PBEsol on HSE06 geometries predicts that the Ta_Al defect in wurtzite aluminum nitride (P6_3mc, no. 186) (charge +1, spin 1/2, about Cs symmetry, nucleus: Al with 4 N at 1.88 to 1.91 Å, 3.26 Å from the atom with the most spin) (remark: the isotropic part lacks core polarization) has an isotropic hyperfine parameter a for ²⁷Al of 29.8 MHz and an axial part b of the aluminum-27 hyperfine interaction (A∥ = A_iso + 2b) of 2.43 MHz.
HSE06 predicts that Hf_Al–H_i in theta-alumina (charge +1, spin 1/2, on the Al site with 6 O at a mean 1.93 Å, about Cs symmetry, nucleus: Al with 6 O at 1.82 to 2.02 Å, 4.09 Å from the atom with the most spin, mean of 2 alike) (remark: this charge is never the stable one; the isotropic part lacks core polarization) has an isotropic hyperfine parameter a for ²⁷Al of 43.9 MHz and an axial part b of the aluminum-27 hyperfine interaction (A∥ = A_iso + 2b) of 1.86 MHz.